Sr2NI in R-3m
functional: r2SCAN+rVV10
computed lowest direct energy gap with spin–orbit effects: 2.19 eV

CsCu₂Br₃ in #63, positive charge carriers (holes)
functional: HSE06 + SOC
S at carrier concentration 1e+18 cm⁻³ and T = 900 K: 715 uV/K
S at carrier concentration 1e+19 cm⁻³ and T = 900 K: 516 uV/K
S at carrier concentration 1e+20 cm⁻³ and T = 900 K: 320 uV/K
S at carrier concentration 1e+21 cm⁻³ and T = 900 K: 132 uV/K

popovite (Cu₅O₂(AsO₄)₂)
functional: DFT-r2SCAN
distance to the convex hull: 15 meV/atom
energy of cohesion: 4.14 eV/atom
density: 5.32 g/cc

LaPd₃S₄ in #223
functional: DFT-r2SCAN
max. phonon frequency: 343 cm-1
phonon band center: 196 cm-1
equivalent Debye temperature for the first phonon frequency moment: 376 K
largest gap in the vibrational density of states (VDOS): 45 cm-1
zero-point energy: 36.5 meV/atom
cv at 298 K: 0.311 kJ/(kg K)

TlSe-type KInS₂
functional: DFT-r2SCAN
max. phonon frequency: 341 cm-1
phonon band center: 169 cm-1
equivalent Debye temperature for the first phonon frequency moment: 324 K
largest gap in the vibrational density of states (VDOS): 55 cm-1
zero-point energy: 31.4 meV/atom
cv at 298 K: 0.427 kJ/(kg K)

SrPd₄P₂ in #136
functional: DFT-r2SCAN
superconducting energy gap: 0.072 meV
London penetration length: 66 nm
coherence length: 880 nm
electronic heat capacity coefficient renormalised by electron-phonon coupling: 10 mJ/(K² mol of formula units)
DOS at EF summed over both spin channels: 0.43 per eV per atom
Drude plasma frequency: 3.6 eV

Rb₂UO₄ in #139
functional: DFT-r2SCAN
Rb-projected ⟨ωph⟩: 86 cm-1
U-projected ⟨ωph⟩: 165 cm-1
O-projected ⟨ωph⟩: 336 cm-1

InSbSe in #8
functional: r2SCAN+rVV10 and r2SCAN
vibrational frequency with the highest IR intensity: 157 cm-1
absolute infrared intensity of the most intense band: 119 km/mol
total IR intensity: 565 km/mol
maximum polar LO phonon wavenumber: 215 cm-1

AgCdInS3 in Cm, In 3d5/2 core level
functional: DFT-HSE06
core-electron binding energy (CEBE) measured from the VB top: 441.67 eV

K4BeAs2 in R-3m, at 300 K
functional: r2SCAN+rVV10
phononic part of the thermal conductivity for heat flow along the crystallographic a axis: 1.5 W/m·K
lattice thermal conductivity along the b axis: 1.5 W/m·K
κ_lat (c axis): 1.2 W/m·K

ZnBe₂S₃ in #43
functional: DFT-r2SCAN
Frohlich constant for electrons: 0.647
conduction-band polaron binding energy: 39 meV
m*_pol (electron): 0.44 m_e
dimensionless Fröhlich hole–phonon coupling constant: 0.973
Eb (hole polaron): 60 meV
h⁺ polaron eff. mass: 0.92 m_e

ilmenite-type MgGeO₃, conduction-band electrons
functional: r2SCAN + SOC
S at carrier concentration 1e+18 cm⁻³ and T = 900 K: -506 uV/K
S at carrier concentration 1e+19 cm⁻³ and T = 900 K: -310 uV/K
S at carrier concentration 1e+20 cm⁻³ and T = 900 K: -134 uV/K

SrMgP₂O₇ in #14
functional: DFT-r2SCAN
rms displacement of Sr along the a axis at 298 K: 0.079 Å
u_rms(Sr) along b at 298 K: 0.085 Å
rms vibrational amplitude of strontium in the c direction at 298 K: 0.095 Å
rms displacement of Mg along the a axis at 298 K: 0.085 Å
u_rms(Mg) along b at 298 K: 0.077 Å
rms vibrational amplitude of magnesium in the c direction at 298 K: 0.082 Å

LaCr(PO4)2 in P-3, at 300 K
functional: r2SCAN+U
cutoff frequency for 50% of the phonon heat transport in 100 nm grains: 147 cm-1
cutoff frequency for 90% of the phonon heat transport in 100 nm grains: 373 cm-1

Y3BO6 in Cmc21
functional: DFT-r2SCAN
ion-clamped dielectric constant: 3.76
lattice contribution to the static dielectric constant: 10.6
index of refraction: 1.94
n_max − n_min: 0.036
below-bandgap Fresnel reflectance: 0.102
optical polarizability: 13.9 Å³ per formula unit

Ca₂As in #139
functional: r2SCAN + SOC
remark: The undoped crystal's own electrons and holes change the coefficient by 10 μV/K or more up to 10²¹ per cm³ at 300 K, up to 10²¹ at 600 K and up to 10²¹ at 900 K, and the second set's often at heavier doping and lower temperature too. Those values, of which some even have their sign reversed, hang on the overlap, and on giving electrons and holes the same relaxation time. r2SCAN can close a real gap. HSE06 gives these bands a gap of 0.39 eV
relaxation-time-normalized electrical conductivity of the undoped crystal parallel to the a axis at room temperature: 10 ×10¹⁸ per Ω m s
relaxation-time-normalized electrical conductivity of the undoped crystal parallel to the a axis at 600 K: 16 ×10¹⁸ per Ω m s
relaxation-time-normalized electrical conductivity of the undoped crystal parallel to the a axis at 900 K: 22 ×10¹⁸ per Ω m s
c-axis electrical conductivity per relaxation time σ/τ of the undoped material at room temperature: 1.2 ×10¹⁸ per Ω m s
c-axis electrical conductivity per relaxation time σ/τ of the undoped material at 600 K: 1.5 ×10¹⁸ per Ω m s
c-axis electrical conductivity per relaxation time σ/τ of the undoped material at 900 K: 1.8 ×10¹⁸ per Ω m s

Ba₂CdB₆O₁₂ in #148, positive charge carriers (holes)
functional: HSE06 + SOC
S at carrier concentration 1e+18 cm⁻³ and T = 600 K: 776 uV/K
S at carrier concentration 1e+19 cm⁻³ and T = 600 K: 578 uV/K
S at carrier concentration 1e+20 cm⁻³ and T = 600 K: 379 uV/K
S at carrier concentration 1e+21 cm⁻³ and T = 600 K: 180 uV/K

TiP₂Se₆ in #146
functional: r2SCAN+rVV10 and r2SCAN
remark: signs depend on the cell's orientation
piezoelectric constant e11: 0.01 C/m²
piezoelectric constant e14: 0.03 C/m²
piezoelectric constant e15: 0.03 C/m²
piezoelectric constant e22: 0.07 C/m²
piezoelectric constant e31: 0.00 C/m²
piezoelectric constant e33: -0.01 C/m²

Sr6YSc(BO3)6 in R-3, electrons
functional: HSE06 + SOC
S at carrier concentration 1e+18 cm⁻³ and T = 900 K: -746 uV/K
S at carrier concentration 1e+19 cm⁻³ and T = 900 K: -548 uV/K
S at carrier concentration 1e+20 cm⁻³ and T = 900 K: -352 uV/K
S at carrier concentration 1e+21 cm⁻³ and T = 900 K: -166 uV/K

SrBiMnFeO₆ in #146
functional: r2SCAN+U
remark: without LO-TO splitting
highest phonon wavenumber at q = 0 (without LO–TO splitting): 674 cm-1

ScGaO3 in P63/mmc, holes
functional: HSE06 + SOC
S at carrier concentration 1e+18 cm⁻³ and T = 600 K: 724 uV/K
S at carrier concentration 1e+19 cm⁻³ and T = 600 K: 526 uV/K
S at carrier concentration 1e+20 cm⁻³ and T = 600 K: 334 uV/K
S at carrier concentration 1e+21 cm⁻³ and T = 600 K: 184 uV/K

C15 KBi₂
functional: r2SCAN+rVV10
average on-site force constant of K: 20 N/m
average on-site force constant of Bi: 45 N/m

Ba₂GaSnP in #11, evaluated at temperature T = 600 K
functional: r2SCAN+rVV10
phononic part of the thermal conductivity for heat flow along the crystallographic a axis: 0.70 W/m·K
lattice thermal conductivity along the b axis: 1.9 W/m·K
κ_lat (c axis): 0.76 W/m·K

GaPSe2S2 in P1
functional: r2SCAN and r2SCAN+rVV10
largest component of the Pockels tensor: 8.87 pm/V
maximum n³r: 138 pm/V
max. EO figure of merit n³r/εr (εr parallel to the field): 15.7 pm/V